DFT results

- Cu₂CdGeTe₂Se₂ in #5: r²SCAN+rVV10 r.m.s. amplitude of vibration of selenium parallel to the a axis at 298 K 0.107 Å, √⟨u_b²⟩ of Se at 298 K 0.111 Å, root mean square atomic displacement (Se, ∥ c, 298 K) 0.109 Å
- Rb₃Mn₂Br₂Cl₅ in #139: r²SCAN+U+rVV10 root mean square atomic displacement (Cl, ∥ c, 298 K) 0.156 Å, square root of the mean-square displacement (MSD) of Cl along an axis normal to c at 298 K 0.142 Å